Simulation summary

r2SCAN+rVV10 run on Tl3Tm2BiSe6 in C2/m finished: me* (DOS) = 0.46 mₑ, NC (300 K) = 7.8e+18 cm^-3, energy difference between the first and second conduction bands = 0.84 eV, hole effective mass = 0.34 mₑ, valence band DOS mass = 0.37 mₑ, 300 K effective density of valence-band states NV = 5.6e+18 cm^-3
r2SCAN+U+rVV10 run on KMnVCl6 in P312 finished: me* (DOS) = 2.7 mₑ, NC (300 K) = 1.1e+20 cm^-3, gap to the next-higher conduction band in the same spin channel = 1.69 eV, absolute energy difference between the majority- and minority-spin conduction band edges = 1.30 eV, hole effective mass = 5.0 mₑ, valence band DOS mass = 3.7 mₑ
r2SCAN+rVV10 run on C11H11ClN2O3 in P-1 finished: me* (DOS) = 6.5 mₑ, NC (300 K) = 4.2e+20 cm^-3, energy difference between the first and second conduction bands = 0.17 eV, hole effective mass = 17 mₑ, valence band DOS mass = 18 mₑ, 300 K effective density of valence-band states NV = 1.9e+21 cm^-3
r2SCAN+rVV10 run on Tl4CePu3Se8 in R-3m finished: me* (DOS) = 15 mₑ, NC (300 K) = 1.4e+21 cm^-3, gap to the next-higher conduction band in the same spin channel = 0.00 eV, valence band DOS mass = 15 mₑ, 300 K effective density of valence-band states NV = 1.5e+21 cm^-3, energy separation to the next valence band of the same spin = 0.47 eV
r2SCAN+U run on Na2CoGaO4 in R-3m finished: me* (DOS) = 9.6 mₑ, NC (300 K) = 7.5e+20 cm^-3, energy difference between the first and second conduction bands = 0.50 eV, hole effective mass = 4.9 mₑ, valence band DOS mass = 13 mₑ, 300 K effective density of valence-band states NV = 1.2e+21 cm^-3
r2SCAN+rVV10 run on PNF2 in Cmc2_1 finished: me* (DOS) = 0.57 mₑ, NC (300 K) = 1.1e+19 cm^-3, energy difference between the first and second conduction bands = 0.49 eV, hole effective mass = 2.8 mₑ, valence band DOS mass = 11 mₑ, 300 K effective density of valence-band states NV = 8.8e+20 cm^-3
r2SCAN+rVV10 run on Ba2HCl3 in Ibam finished: me* (DOS) = 1.7 mₑ, NC (300 K) = 5.8e+19 cm^-3, energy difference between the first and second conduction bands = 0.24 eV, hole effective mass = 5.2 mₑ, valence band DOS mass = 8.0 mₑ, 300 K effective density of valence-band states NV = 5.7e+20 cm^-3
r2SCAN+U run on Cs2RbMnO4 in Imm2 finished: me* (DOS) = 8.8 mₑ, NC (300 K) = 6.6e+20 cm^-3, gap to the next-higher conduction band in the same spin channel = 0.06 eV, absolute energy difference between the majority- and minority-spin conduction band edges = 0.38 eV, hole effective mass = 9.8 mₑ, valence band DOS mass = 8.6 mₑ